1. ordered SnSe0.5Te0.5, freestanding sheet, +1.2% biaxial strain in its plane: LDA strain-induced change in total energy 2.445 meV per atom, mean normal membrane stress (tension positive) 1.566 N/m
2. Ni4ScZn (space group F-43m), -0.75% biaxial strain in the (001) plane: MACE-MPA-0 (machine-learned potential) strain-induced change in total energy 0.906 meV per atom, mean in-plane stress σ∥ (positive = tensile) -1.509 GPa
3. ordered Al0.5Ga0.5NbO4 (space group Cm), +0.5% uniaxial strain along [001]: r²SCAN strain-induced change in total energy 0.191 meV per atom, uniaxial stress (tension positive) 1.172 GPa
4. LiP2Pd2Sm (space group P-3m1), +2.4% uniaxial strain along [1-100], other dimensions held: CHGNet 0.3.0 (machine-learned potential) strain-induced change in total energy 4.522 meV per atom, uniaxial stress (tension positive) 3.561 GPa
5. UWN4 (space group P4/mmm), +1.5% biaxial strain in the (001) plane: SevenNet-l3i5 (machine-learned potential) strain-induced change in total energy 8.118 meV per atom, mean in-plane stress σ∥ (positive = tensile) 7.987 GPa
6. AgCuO4Pd (space group Imma), +1% biaxial strain in the (001) plane, other dimensions held: MACE-MPA-0 (machine-learned potential) strain-induced change in total energy 1.470 meV per atom, mean in-plane stress σ∥ (positive = tensile) 1.869 GPa
7. AcLaSeTe3Tl2 (space group C2/m), +0.5% biaxial strain in the (001) plane: PET-OMat-S (machine-learned potential) strain-induced change in total energy 0.295 meV per atom, mean in-plane stress σ∥ (positive = tensile) 0.233 GPa
8. FeGe2Lu (space group Cmcm), -1.5% biaxial strain in the (001) plane: MACE-MPA-0 (machine-learned potential) strain-induced change in total energy 1.413 meV per atom, mean in-plane stress σ∥ (positive = tensile) -0.757 GPa
9. NiPt (space group Amm2), -0.5% uniaxial strain along [001]: MEAM (force field) strain-induced change in total energy 0.226 meV per atom, uniaxial stress (tension positive) -1.113 GPa
10. F4Tl2Zn (space group I4/mmm), +1% biaxial strain in the (001) plane: PET-MAD-S 1.6 (machine-learned potential) strain-induced change in total energy 0.796 meV per atom, mean in-plane stress σ∥ (positive = tensile) 0.748 GPa
11. tetradymite-type Bi2SeTe2 (space group R-3m), -0.75% uniaxial strain along [1-100]: GFN1-xTB (tight binding) strain-induced change in total energy 0.163 meV per atom, uniaxial stress (tension positive) -0.246 GPa
12. Cr3N4Nb4W (space group Amm2), +1% uniaxial strain along [100], other dimensions held: MACE-MPA-0 (machine-learned potential) strain-induced change in total energy 1.621 meV per atom, uniaxial stress (tension positive) 4.425 GPa
13. ordered Cs2Tl2Te2Se0.5S0.5 (space group P-1), -2.25% biaxial strain in the (001) plane, other dimensions held: PET-OMat-S+D3(BJ) (machine-learned potential) strain-induced change in total energy 4.899 meV per atom, mean in-plane stress σ∥ (positive = tensile) -0.857 GPa
14. Li4In2Al2Se3S5 (space group P1), -0.5% biaxial strain in the (100) plane: GGA-PBEsol strain-induced change in total energy 0.343 meV per atom, mean in-plane stress σ∥ (positive = tensile) -0.414 GPa
15. MoPd9Ta2 (space group P4/mmm), +2.4% biaxial strain in the (001) plane: EAM (force field) strain-induced change in total energy -2.184 meV per atom, mean in-plane stress σ∥ (positive = tensile) -1.101 GPa
16. Mo3ReSn4W4 (space group Amm2), +1.5% biaxial strain in the (100) plane, other dimensions held: PET-MAD-S 1.6 (machine-learned potential) strain-induced change in total energy 7.149 meV per atom, mean in-plane stress σ∥ (positive = tensile) 3.928 GPa
17. CdMg2Se4Sn (space group C2/m), +1.5% biaxial strain in the (010) plane: r²SCAN strain-induced change in total energy 3.530 meV per atom, mean in-plane stress σ∥ (positive = tensile) 1.689 GPa
18. orthorhombic N5Ta3, +3% uniaxial strain along [100], other dimensions held: PET-OMAD-S (machine-learned potential) strain-induced change in total energy 13.74 meV per atom, uniaxial stress (tension positive) 11.30 GPa
19. CoNiCu3 (space group Cm), +3.6% shear strain between [001] and [010]: EAM (force field) strain-induced change in total energy 4.158 meV per atom, shearing stress 3.196 GPa
20. ordered Sn0.5Ge0.125Si0.375 (space group Cm), +0.8% biaxial strain in the (001) plane: SevenNet-0 (machine-learned potential) strain-induced change in total energy 0.619 meV per atom, mean in-plane stress σ∥ (positive = tensile) 0.443 GPa
21. ordered Sc0.25Ga0.5Al0.25N (space group Pm), +4.5% shear strain between [100] and [010]: PET-OMat-S (machine-learned potential) strain-induced change in total energy 6.141 meV per atom, shearing stress 3.542 GPa
22. LN-type O3TiZn, +0.75% shear strain between [0001] and [1-100]: MACE-MPA-0 (machine-learned potential) strain-induced change in total energy 0.101 meV per atom, shearing stress 0.406 GPa
23. Cs2InF5 (space group P4/mmm), +1.5% biaxial strain in the (001) plane, other dimensions held: SevenNet-0 (machine-learned potential) strain-induced change in total energy 1.055 meV per atom, mean in-plane stress σ∥ (positive = tensile) 0.440 GPa
24. MgHg2S3 (space group Cc), +2.4% uniaxial strain along [010], other dimensions held: MACE-MPA-0 (machine-learned potential) strain-induced change in total energy 3.570 meV per atom, uniaxial stress (tension positive) 1.828 GPa
25. HgGa4As4S (space group R3m), -2.4% biaxial strain in the (10-10) plane: PET-OMat-S (machine-learned potential) strain-induced change in total energy 10.78 meV per atom, mean in-plane stress σ∥ (positive = tensile) -3.038 GPa
26. tetragonal scheelite LuNbO4, +2.4% biaxial strain in the (001) plane: r²SCAN (remark: doubtful: two programs disagree under PBEsol) strain-induced change in total energy 13.70 meV per atom
27. Ba2FeO6Pt (space group Fm-3m), +1.6% biaxial strain in the (110) plane, other dimensions held: MACE-MPA-0 (machine-learned potential) strain-induced change in total energy 6.915 meV per atom, mean in-plane stress σ∥ (positive = tensile) 4.911 GPa
28. antiperovskite Ca3OSn (space group Pm-3m), +1.5% biaxial strain in the (110) plane, other dimensions held: WC strain-induced change in total energy 4.517 meV per atom, mean in-plane stress σ∥ (positive = tensile) 2.147 GPa
29. In2Al4As5Bi (space group P3m1), -0.75% biaxial strain in the (0001) plane: MACE-MPA-0 (machine-learned potential) strain-induced change in total energy 1.081 meV per atom, mean in-plane stress σ∥ (positive = tensile) -0.876 GPa
30. ZrNbPd12Sb2 (space group I4/mmm), +0.8% uniaxial strain along [100]: PET-OMat-S (machine-learned potential) strain-induced change in total energy 0.314 meV per atom, uniaxial stress (tension positive) 0.691 GPa
31. IrO4Ru (space group Pmn2_1), +1.2% biaxial strain in the (001) plane: SevenNet-0 (machine-learned potential) strain-induced change in total energy 1.996 meV per atom, mean in-plane stress σ∥ (positive = tensile) 2.542 GPa
32. AgBiBr6Rb2 (space group Fm-3m), -1% uniaxial strain along [111]: GGA-PBEsol strain-induced change in total energy 0.201 meV per atom, uniaxial stress (tension positive) -0.166 GPa